{"formula": "β-gallium oxide", "sg": "C2/m, #12", "case": "technetium dopant on a gallium site, charge +2, spin 1, on the Ga site with 6 O at a mean 2.00 Å, about C1 symmetry, nucleus: Ga with 4 O at 1.81 to 1.91 Å, 3.41 Å from the atom with the most spin", "xc": "DD-PBE0 on HSE06 geometries", "remark": "the isotropic part lacks core polarization", "isotropic hf interaction constant a of ⁶⁹Ga [MHz]": 12.2, "⁶⁹Ga anisotropic hyperfine parameter b (A∥ = a + 2b) [MHz]": 1.67}
{"formula": "gaseous Ru(CO)3(NCMe)", "case": "name: (acetonitrile)tricarbonylruthenium", "xc": "ωB97M-V//ωB97X-D3(BJ)", "remark": "not checked against measurements; the ion may have a lower form", "adiabatic electron affinity (anion optimises to a rearranged structure) [eV]": 0.96}
{"formula": "aqueous cleavage of the Ge-Ge bond of Ge(OGeH3)2(GeH3)-GeH3 (a cluster model of germanium under its native oxide) by HF", "case": "plus 3 explicit H2O, etchant conc. 1 M, proceeding associatively", "xc": "ωB97M-V/SMD//B3LYP-D4", "remark": "this method missed its lab check; rough, as its top isn't a saddle; ωB97M-V's barriers for Ge and SiGe are far above those from measured etch rates", "gas-phase electronic contribution to the activation free energy at 25 °C [kJ/mol]": 105.3, "implicit-solvent correction to the activation free energy at 25 °C [kJ/mol]": -41.0, "ZPE correction to the activation free energy at 25 °C [kJ/mol]": 4.9, "ΔH‡_thermal (25 °C, excl. ZPE) [kJ/mol]": -1.4, "contribution of the entropy of activation to ΔG‡ at 25 °C (−TΔS‡) [kJ/mol]": 56.1}
{"formula": "(0001)-oriented β-Si3N4 with a mixed surface termination of F (6.0 per nm²) and NH (6.0 per nm²)", "case": "ligand transfer F* + SiCl3(CH3) → Cl* + SiFCl2(CH3), which hands Cl to a top Si atom (originally bonded to 3 N and 1 F), lateral cell area of 1.50 nm²", "xc": "ωB97M-V//r²SCAN+rVV10", "remark": "r2SCAN+rVV10 missed its lab check on barriers", "intrinsic activation energy (relative to the adsorbed reactant) [eV]": 2.30, "ΔETS (relative to the separated reactants) [eV]": 1.85, "barrier for the reverse step, starting from the adsorbed products [eV]": 2.25, "Ea,overall (largest rise from any state to a later one, incl. desorption) [eV]": 2.30}
{"formula": "a-GaZnO (Ga:Zn = 1:2)", "case": "Zn atom (bonded to 4 O; 3.38 Å from the defect) at interstitial H (charge -1; as a hydroxyl; nearest metals Zn at 2.2 Å, Zn at 2.4 Å, Zn at 2.5 Å, Zn at 2.6 Å and Zn at 2.7 Å)", "xc": "DFT-r2SCAN", "remark": "such values missed their lab check; a learned potential made the glass; metals trap two of the electrons, and in HSE06 such forms are almost never as stable as charge +1; includes a lasting rearrangement of the glass", "nuclear quadrupole coupling constant C_Q of ⁶⁷Zn [MHz]": 28.3, "asymmetry parameter η of the electric field gradient tensor": 0.58}
{"formula": "near-interface V_Ga at SiO2/GaN(1-100)", "case": "6.3 Å from the interface 1 plane, in GaN, coordinated to 4 N", "xc": "DFT-r2SCAN", "remark": "one site in one model; the same calculation in HSE06 missed its lab check", "Et − Ev (0/-1), GaN [eV]": 0.99, "Et − Ev (-1/-2), GaN [eV]": 1.39, "Et − Ev (-2/-3), GaN [eV]": 1.86}
{"formula": "TiN", "sg": "Fm-3m, cubic", "case": "decohesion at a (100) layer of chromium atoms substituting for titanium, Cr sheet, 2.79 per nm² or 1 per 4 primitive cells of the plane, charge-balanced cell, cut between atomic planes 2.12 Å apart, Ti and N outermost on either side, post-cleavage relaxed surface with Cr", "xc": "DFT-r2SCAN", "Bader charge on Cr [e]": 1.33, "closest Cr-N contact [angstrom]": 2.143, "height of chromium relative to the outermost substrate atom [angstrom]": 0.03, "Cr site moment, m(Cr) [μ_B]": 2.98}
{"formula": "gas-phase HI activation by RuCl2(CO)2 through oxidative addition to yield RuHCl2I(CO)2", "xc": "transition-state theory with Eckart tunneling on ωB97M-V//ωB97X-D3(BJ)", "remark": "this method missed its lab check on rates; one step's saddle wasn't found in DFT; may be far slower at low pressure", "log10 of the fraction of collisions leading to reaction at 100 °C (high-pressure limit)": -10.8, "log10 of the fraction of collisions leading to reaction at 200 °C (high-pressure limit)": -9.3, "log10 of the fraction of collisions leading to reaction at 300 °C (high-pressure limit)": -8.3, "log10 of the fraction of collisions leading to reaction at 400 °C (high-pressure limit)": -7.5}
{"formula": "gaseous BMe2F", "case": "name: fluorodimethylborane", "xc": "binary-encounter-Bethe (BEB) theory on G0W0 levels//ωB97X-D3(BJ)", "remark": "not checked against measurements", "total ionisation cross section σ_ion for 100 eV electrons [Å²]": 8.83, "total ionisation cross section σ_ion for 200 eV electrons [Å²]": 7.25, "total ionisation cross section σ_ion for 500 eV electrons [Å²]": 4.37, "total ionisation cross section σ_ion for 1000 eV electrons [Å²]": 2.68}
{"formula": "the reaction SiH2I2* → SiHI2* + H* on Ni/Si-terminated NiSi(111) precovered with 0.6 iPr-dad per nm²", "case": "1.54 nm² cell, iPr-dad: 1,4-diisopropyl-1,4-diazabutadiene", "xc": "harmonic transition-state theory on rev-vdW-DF2", "remark": "this method missed its lab check on clean surfaces' barriers; a lower path, on which other bonds change too, may exist; further bonds break past the saddle", "log₁₀(k_−1/s⁻¹), reverse step, per site with θ = 1 for each reacting adsorbate, T = 300 °C": 2.6, "log10 of the reactive sticking coefficient at 300 °C, neglecting site blocking by the layer": 0.0}
{"formula": "4H-SiC", "case": "P_C–C_i pair, C site with quasi-cubic stacking, spin magnetic moments of 1 μB in the +2 charge state and 0 μB in the +1 charge state, with the +1 state in a metastable atomic configuration", "xc": "DFT-HSE06", "remark": "the pair isn't bound at some charges; such barriers missed their lab check, and real ones can be far lower", "height of the crossing point above the initial-state minimum in the configuration coordinate diagram, hole capture at q = +1 [eV]": 0.12, "nonradiative hole capture barrier in the Marcus approximation, charge state +1 before capture [eV]": 0.19}
{"formula": "gas-phase ligand exchange Sc(N(CH3)2)3 + Zn(C2H5)2 → Sc(N(CH3)2)2(C2H5) + Zn(N(CH3)2)(C2H5)", "xc": "PBE0-D3(BJ)//ωB97X-D3(BJ)", "remark": "not checked against measurements", "ΔH of reaction at 298 K [kJ/mol]": 76.0}
{"formula": "[Hf(C2O4)2(H2O)4] = [Hf(C2O4)2(OH)(H2O)2]⁻ + H2O + H⁺ in water", "case": "ligand, in any protonation state: oxalate", "xc": "ωB97M-V/SMD//B3LYP-D4 with no outer waters and a literature proton hydration energy", "remark": "this method missed its lab check; the method's mean absolute error on like measurements is 4.1 log units", "acid dissociation exponent at 25 °C": -3.2, "ΔG° of reaction at 25 °C [kJ/mol]": -18.4}
{"formula": "a-GaZnO (Ga:Zn = 5:1)", "case": "O atom (neighbours Ga at 1.83 Å (which has 4 O), Ga at 1.83 Å (4 O), Ga at 1.98 Å (5 O)), undefected host, quenched structure no. 7, broadening width 1 eV, energies corrected to reproduce the experimental peak in ZnO", "xc": "r²SCAN with a full core hole", "remark": "such values missed their lab check; a learned potential made the glass", "O K-edge XANES onset energy at σ = 0.25 Mb [eV]": 532.95, "center of mass of the O K-edge XAS spectrum between 528 and 548 eV [eV]": 539.06, "O K-edge XANES peak energy (peak 1 of 4) [eV]": 534.6, "E_peak (O K-edge XAS, 2nd of 4 peaks) [eV]": 536.8, "O K-edge XANES peak position (peak 3 of 4) [eV]": 541.0, "O K-edge XANES peak energy (peak 4 of 4) [eV]": 545.3}
{"formula": "lone Zr ad-atom on Ti(0001)", "xc": "transition-state theory on PBEsol", "remark": "the same calculation in r2SCAN+rVV10 missed its lab check on barriers; the program warned about an electronic state; only a scale, as the barrier is under 3 kT", "per-path rate constant for hopping in the lowest-barrier direction at 100 °C [s⁻¹]": 4.6e+10, "per-path rate constant for hopping in the lowest-barrier direction at 250 °C [s⁻¹]": 1e+11, "per-path rate constant for hopping in the lowest-barrier direction at 400 °C [s⁻¹]": 1.6e+11}
{"formula": "Ni(CO)4_ad → Ni(CO)3_ad + CO_ad on Cl-precovered NiSi2(111) (Si-term., 7.8 Cl_ad/nm²)", "case": "simulation cell of 1.15 nm² in the surface plane", "xc": "RPBE//rev-vdW-DF2", "remark": "no saddle was found on the path; the reactant is unbound in this method, so this means little", "energy of the highest point on the proposed path relative to the adsorbed reactant [eV]": 1.08}
{"formula": "amorphous In-Zn oxide (In:Zn = 1:3)", "case": "O atom (bonded to 1 In and 2 Zn; to 1 In and 3 Zn without the defect; 3.51 Å from the defect) at an O vacancy (charge 0; the missing O was bonded to 4 Zn; nearest metals Zn at 1.2 Å, Zn at 1.5 Å, Zn at 2.6 Å, Zn at 3.0 Å and Zn at 3.0 Å)", "xc": "DFT-r2SCAN", "remark": "not checked against measurements; a learned potential made the glass; it may ionize in a larger cell; includes a lasting rearrangement of the glass; with the core hole its sign may differ", "ΔEB(O 1s, initial state) with respect to the pristine-film O average [eV]": -0.64, "initial-state chemical shift of the O 1s XPS binding energy from the same atom's defect-free value [eV]": -0.09}
{"formula": "interstitial H in amorphous In-W-Zn oxide (In:W:Zn = 3:1:2)", "xc": "DFT-HSE06", "remark": "a learned potential made the glass; not checked against measurements; the RPA puts such levels lower in energy; single trapped electrons weren't searched, and may be lower in hybrids", "standard deviation of the (+1/-1) charge transition level over sites [eV]": 0.24, "SD of the (+1/-1) CTL over sites, with any downhill hop taken in both charge states [eV]": 0.25, "std. dev. among sites of the +1/-1 transition energy level (only hydride sites kept for q = -1) [eV]": 0.22}
{"formula": "adsorbate-free (100) surface of Si0.5Ge0.5 with p(2×2)-ordered tilted dimers", "case": "Mo atom (in C5MoO5; bonded to 5 C, and to Si and Ge of the surface) of reacted Mo(CO)6 (split into C5MoO5 (on Ge and Si) and CO (on Si)), adsorption density 0.82 nm⁻²", "xc": "PBEsol ΔSCF on r²SCAN+rVV10 geometries", "remark": "not checked against measurements; one random arrangement of the alloy; other products may be lower; less sure for a transition metal in a compound", "core-level Mo 3d5/2 binding-energy shift relative to Mo bonded to 6 C in gaseous hexacarbonylmolybdenum [eV]": -1.73}
{"formula": "La2Hf2O7 in non-crystalline form", "case": "reaction Hf-O + NH3 → Hf-NH2 + H-O of one molecule with one Hf-O bond, TS, representative 2.02 Å bond, attacked Hf with 6 O neighbours, leaving O with 2 Hf + 1 La neighbours at 104° and 138° to the bond", "xc": "r²SCAN+rVV10", "remark": "a learned potential made the glass; other bonds change too; the attacked bond doesn't fully break", "imaginary-mode wavenumber with the rest of the host held rigid [cm^-1]": 931, "Hf···O separation of the attacked centre and the leaving atom [angstrom]": 2.13, "distance from the molecule-derived N to the attacked Hf site [angstrom]": 2.31, "distance between the N of the molecule and the transferred H [angstrom]": 1.42, "distance d(O–H) between the leaving and transferred atoms [angstrom]": 1.16}
{"formula": "amorphous In2O3", "case": "O atom (bonded to 4 In; 3.78 Å from the defect) at interstitial H (charge -1; as a hydroxyl; nearest metals In at 2.5 Å, In at 2.6 Å, In at 2.7 Å, In at 2.8 Å and In at 2.9 Å)", "xc": "LAK on r²SCAN geometries", "remark": "such values missed their lab check; a learned potential made the glass; it may ionize in a larger cell; metals trap two of the electrons, and in HSE06 such forms are almost never as stable as charge +1; includes a lasting rearrangement of the glass", "nuclear quadrupole coupling constant C_Q of ¹⁷O [MHz]": 3.04}
{"formula": "a shorted capacitor of polar (Pca21) Hf0.5Zr0.5O2 (001) between Ti-ended TiN(111) electrodes", "case": "8 cation planes thick, ordered alloy, rock-salt TiN strained to fit the film, abrupt single-domain model, polarization counted from cubic fluorite, with 1/2 N added for each outermost cation at its top interface, at the bottom electrode", "xc": "LDA on r²SCAN+rVV10 geometries", "remark": "the same calculation in r2SCAN+rVV10 missed its lab check; a band edge is near the Fermi level in r2SCAN+rVV10, so carriers may spill into the film; electrons in the film probably pin an interface's barrier; includes any change in the interface's bonding", "electron barrier change ΔΦn upon polarization switching (away from the electrode minus toward it) [eV]": 0.41}
{"formula": "amorphous mixed oxide of indium, gallium and zinc in the atomic proportions 2:3:1", "case": "O atom (of a hydroxyl; neighbours Ga at 1.90 Å (which has 5 O), In at 2.22 Å (6 O), In at 2.54 Å (4 O); H at 0.977 Å; 0.98 Å from the defect) at interstitial H (charge -1; as a hydroxyl; nearest metals Ga at 2.3 Å, In at 2.7 Å, In at 2.8 Å, In at 3.1 Å and Ga at 3.2 Å)", "xc": "LAK on r²SCAN geometries", "remark": "such values missed their lab check; a learned potential made the glass; it may ionize in a larger cell; metals trap two of the electrons, and in HSE06 such forms are almost never as stable as charge +1", "nuclear quadrupole coupling constant C_Q of ¹⁷O [MHz]": -6.47, "asymmetry parameter η of the electric field gradient tensor": 0.50}
{"formula": "Sb-substituted diamond (Fd-3m, Sb/(Sb+C) = 1.56%, Sb content 2.8×10²¹ cm⁻³)", "case": "periodically doped with neutral impurities, r2SCAN cell parameters from before doping, excluding SOC", "xc": "TASK on r²SCAN geometries", "remark": "not checked against measurements", "electron Fermi energy (EF − Ec) with the donors replaced by host atoms and their electrons compensated by jellium [eV]": 0.440}